First-principles data

Pt on Si's site next to interstitial H in diamond cubic Si (space group Fd-3m) (charge -1, C1 but nearly Cs symmetry) was studied in RPBE at r²SCAN's lattice (remark: the ground state's spin is unsure), where its d(H–Pt) at the defect (64-atom host supercell, 1 k-point) equals 1.634 Å.